Computed values

## AsBi3Ni4P4 [P1]
AM05 results
remark: doubtful: it includes the strain energy of another functional's geometry
energy of mixing from NiAsP and NiBiP in the Pca21 structure: 33.47 meV/atom

## Ni2BiAsP2 [P21]
r2SCAN results
remark: doubtful: it includes the strain energy of another functional's geometry
energy of mixing from NiAsP and NiBiP in the Pca21 structure: 44.66 meV/atom